Computed values

With r²SCAN, we obtain for neutral interstitial nitrogen (N_{i}) in Mg3Y3PdCuGa (P3) (27-atom supercell) a largest shift of a host atom of 0.283 Å.

With r²SCAN, we obtain for the (100) surface plane of Rb2NbO3F (I4mm) (8.0 Å thick) an ionization potential of 4.73 eV.

With PBEsol, we obtain for bismuth substituting for magnesium (Bi_{Mg}) (site 1 of 3) in Mg3CdZn4S8 (P3m1) (1 of 9 replaced) a substitution energy of 3.91 eV.

Calculations on the (100) surface plane of NbRuAu (Cmcm) (6.1 Å thick) with MACE-MPA-0 (machine-learned potential) yield a surface energy of 1.69 J/m².

Calculations on the (010) surface of Zr3C2O (C2/m) (9.8 Å film) with HSE06 (remark: doubtful: it includes the strain energy of another functional's geometry) yield a surface energy of 2.41 J/m².

Calculations on CsKTeCl4I2 (I-4m2) with r²SCAN yield a median energy of the optical transitions of 4.961 eV and an energy of mixing from Cs2TeCl4I2 and K2TeCl4I2 in the I4/mmm structure of 4.668 meV/atom.

Calculations on sodium substituting for aluminum (Na_{Al}) in Pt3Al (I4/mcm) (1 of 8 replaced) with PET-OMat-S (machine-learned potential) yield a substitution energy of 2.58 eV.

With r2SCAN+rVV10, we obtain for the (11-20) surface plane of KNCO (R3m) (10.4 Å thick) an electron affinity of 0.94 eV.